Computed values

When YSc2Ga3N6 (space group Cm) (on the lattice of YSc2In3N6) is calculated with DFT-r2SCAN (remark: doubtful: a control may not isolate what it is meant to, or may not be quite as described), the conduction-band effective mass is 0.23 m_e.

We ran DFT-PBEsol on YAuOS (space group Cmme) and found that its conduction-band effective mass is 1.19 m_e.

When Sn4H8N2S2 (space group C2/c) (+2% biaxial strain in the (001) plane, other dimensions held) is calculated with DFT-r2SCAN, the conduction-band effective mass is 0.71 m_e.

When B2PAs (space group I-42d) is calculated with DFT-HSE06, the conduction-band effective mass is 0.29 m_e.

We ran DFT-r2SCAN on BiMoN3 (space group Ama2, orthorhombic) (uniaxial strain ∥ [100]: +2%) and found that its conduction-band effective mass is 0.39 m_e.

When NaRhS2 (space group R3m) is calculated with BEEF-vdW, the conduction-band effective mass is 0.37 m_e.

We ran DFT-HSE06 on Na5AgAs2 (space group R-3m, rhombohedral) and found that its conduction-band effective mass is 0.14 m_e.

When F (space group Fmmm, orthorhombic) (at a pressure of 4 GPa) is calculated with r2SCAN+D3(BJ), the conduction-band effective mass is 1.16 m_e.

When Tl2AgRhCl6 (space group Fm-3m, cubic) is calculated with DFT-r2SCAN, the conduction-band effective mass is 0.45 m_e.

When LiAgGaBO4 (space group I-4, tetragonal) is calculated with DFT-r2SCAN, the conduction-band effective mass is 0.40 m_e.

We ran DFT-PBEsol on HfO2 (space group P42/nmc, tetragonal) (uniaxial strain ∥ [110]: +0.8%) (remark: doubtful: the result may have an error that comes from the set-up or the analysis) and found that its conduction-band effective mass is 0.79 m_e.

When AgAlZrTe4 (space group I-4) is calculated with DFT-r2SCAN, the conduction-band effective mass is 0.63 m_e.

We ran DFT-HSE06 on MgGaSiN3 (space group Cc, monoclinic) (+2% biaxial strain in (001), no Poisson relaxation) and found that its conduction-band effective mass is 0.30 m_e.

When CO2 (space group Pbcn, orthorhombic) (at a pressure of 4.5 GPa) is calculated with r2SCAN+D3(BJ), the conduction-band effective mass is 0.82 m_e.

When CCl3F3Ge (space group C2/m, monoclinic) (same cell size and shape as CCl3F3Si) is calculated with r2SCAN+rVV10+SOC (remark: doubtful), the conduction-band effective mass is 2.09 m_e.

When Ne (space group Im-3m, cubic) is calculated with WC, the conduction-band effective mass is 0.78 m_e. Measurements on Ne (solid, Fm-3m) find an electron mass of 0.5 m_e (from Wannier series of CH3I impurity, impurity exciton spectra).